{"formula": "Si2Cl6 adsorbed on Ni-terminated δ-Ni2Si(100) (axes b < a < c)", "xc": "detailed balance with unit sticking on optB88-vdW//rev-vdW-DF2", "remark": "the same calculation in rev-vdW-DF2 missed its lab check on binding energies", "log10 k_des (s⁻¹) at 200 °C": 5.5, "log10 k_des (s⁻¹) at 300 °C": 7.5, "log10 k_des (s⁻¹) at 400 °C": 8.9}
{"formula": "atomic Br adsorbed on Si-terminated C49-TiSi2(021) (axes a < c < b)", "xc": "detailed balance with unit sticking on r2SCAN+rVV10//rev-vdW-DF2", "remark": "the same calculation in rev-vdW-DF2 missed its lab check on binding energies", "log10 k_des (s⁻¹) at 200 °C": -21.6, "log10 k_des (s⁻¹) at 300 °C": -15.3, "log10 k_des (s⁻¹) at 400 °C": -10.9}
{"formula": "IrCl(CO)3 adsorbed on Ir(111)", "xc": "detailed balance with unit sticking on RPBE//rev-vdW-DF2", "remark": "the same calculation in rev-vdW-DF2 missed its lab check on binding energies", "log10 k_des (s⁻¹) at 200 °C": 2.3, "log10 k_des (s⁻¹) at 300 °C": 5.0, "log10 k_des (s⁻¹) at 400 °C": 6.9}
{"formula": "HCl adsorbed on Al/Rh-terminated RhAl(110)", "xc": "detailed balance with unit sticking on r2SCAN+rVV10//rev-vdW-DF2", "remark": "the same calculation in rev-vdW-DF2 missed its lab check on binding energies; some starts fell apart, so it may be short-lived", "log10 k_des (s⁻¹) at 200 °C": 11.2, "log10 k_des (s⁻¹) at 300 °C": 11.6, "log10 k_des (s⁻¹) at 400 °C": 11.8}
{"formula": "cyclopentadiene on the Ru(10-15) surface", "xc": "detailed balance with unit sticking on RPBE//rev-vdW-DF2", "remark": "the same calculation in rev-vdW-DF2 missed its lab check on binding energies", "log10 k_des (s⁻¹) at 200 °C": 1.0, "log10 k_des (s⁻¹) at 300 °C": 3.8, "log10 k_des (s⁻¹) at 400 °C": 5.8}
{"formula": "CO2 adsorbed on the Pt(111) surface", "xc": "detailed balance with unit sticking on r2SCAN+rVV10//rev-vdW-DF2", "remark": "the same calculation in rev-vdW-DF2 missed its lab check on binding energies", "log10 k_des (s⁻¹) at 200 °C": 11.4, "log10 k_des (s⁻¹) at 300 °C": 11.7, "log10 k_des (s⁻¹) at 400 °C": 11.9}
{"formula": "SiI3N(C(CH3)(NCH(CH3)2))(CH(CH3)2) adsorbed at the CoSi2(110) facet with mixed cobalt and silicon termination", "xc": "detailed balance with unit sticking on rev-vdW-DF2", "remark": "this method missed its lab check on binding energies; a lower, chelated state may have been missed", "log10 k_des (s⁻¹) at 200 °C": 10.3, "log10 k_des (s⁻¹) at 300 °C": 11.8, "log10 k_des (s⁻¹) at 400 °C": 12.8}
{"formula": "CH3C(CH2)CH3* on Si-terminated Mo5Si3(110)", "xc": "detailed balance with unit sticking on rev-vdW-DF2", "remark": "this method missed its lab check on binding energies", "log10 k_des (s⁻¹) at 200 °C": 4.0, "log10 k_des (s⁻¹) at 300 °C": 6.3, "log10 k_des (s⁻¹) at 400 °C": 8.0}
{"formula": "CH3N(CH3)CH2C(CH3)O adsorbed on Ni/Si-terminated NiSi(111)", "xc": "detailed balance with unit sticking on optB88-vdW//rev-vdW-DF2", "remark": "the same calculation in rev-vdW-DF2 missed its lab check on binding energies", "log10 k_des (s⁻¹) at 200 °C": -7.8, "log10 k_des (s⁻¹) at 300 °C": -2.8, "log10 k_des (s⁻¹) at 400 °C": 0.7}
{"formula": "SiHBr3 adsorbate on a Mo/Si-terminated (110) slab of tetragonal MoSi2", "xc": "detailed balance with unit sticking on optB88-vdW//rev-vdW-DF2", "remark": "the same calculation in rev-vdW-DF2 missed its lab check on binding energies", "log10 k_des (s⁻¹) at 200 °C": -8.2, "log10 k_des (s⁻¹) at 300 °C": -3.9, "log10 k_des (s⁻¹) at 400 °C": -0.9}
{"formula": "surface fragment Al(Me-amd)(CH3)2 on the Al/Ni-terminated (110) face of NiAl", "case": "Me-amd: N,N'-dimethylacetamidinate", "xc": "detailed balance with unit sticking on optB88-vdW//rev-vdW-DF2", "remark": "the same calculation in rev-vdW-DF2 missed its lab check on binding energies", "log10 k_des (s⁻¹) at 200 °C": 6.2, "log10 k_des (s⁻¹) at 300 °C": 8.8, "log10 k_des (s⁻¹) at 400 °C": 10.6}
{"formula": "CH2CO adsorbed on the Rh(211) surface", "xc": "detailed balance with unit sticking on rev-vdW-DF2", "remark": "this method missed its lab check on binding energies", "log10 k_des (s⁻¹) at 200 °C": -3.7, "log10 k_des (s⁻¹) at 300 °C": 0.1, "log10 k_des (s⁻¹) at 400 °C": 2.8}
{"formula": "Mo((CH3)3CN)2(N(CH3)2)2 adsorbed on Si-terminated Mo3Si(110)", "xc": "detailed balance with unit sticking on optB88-vdW//rev-vdW-DF2", "remark": "the same calculation in rev-vdW-DF2 missed its lab check on binding energies", "log10 k_des (s⁻¹) at 200 °C": -8.9, "log10 k_des (s⁻¹) at 300 °C": -3.2, "log10 k_des (s⁻¹) at 400 °C": 0.8}
{"formula": "C6H6* on Al-terminated Al3Ti(110)", "xc": "detailed balance with unit sticking on r2SCAN+rVV10//rev-vdW-DF2", "remark": "the same calculation in rev-vdW-DF2 missed its lab check on binding energies", "log10 k_des (s⁻¹) at 200 °C": 10.2, "log10 k_des (s⁻¹) at 300 °C": 11.0, "log10 k_des (s⁻¹) at 400 °C": 11.5}
{"formula": "SiH3CH3 adsorbed on Si-terminated PtSi(011) (axes b < a < c)", "xc": "detailed balance with unit sticking on optB88-vdW//rev-vdW-DF2", "remark": "the same calculation in rev-vdW-DF2 missed its lab check on binding energies", "log10 k_des (s⁻¹) at 200 °C": 11.1, "log10 k_des (s⁻¹) at 300 °C": 11.7, "log10 k_des (s⁻¹) at 400 °C": 12.0}
{"formula": "MoH2(EtCp)2 adsorbed on Mo(110)", "xc": "detailed balance with unit sticking on rev-vdW-DF2", "remark": "this method missed its lab check on binding energies", "log10 k_des (s⁻¹) at 200 °C": -33.8, "log10 k_des (s⁻¹) at 300 °C": -24.7, "log10 k_des (s⁻¹) at 400 °C": -18.4}